Calculated properties

Calculations on TaNbO$_4$ (space group Cmmm) with PW91 (remark: doubtful: it includes the strain energy of another functional's geometry) yield a formation energy of -2.65 eV per atom. With DFT (PBE), we obtain for Pb$_2$TiZrO$_6$ (space group P4/mmm) a formation energy of -2.34 eV per atom.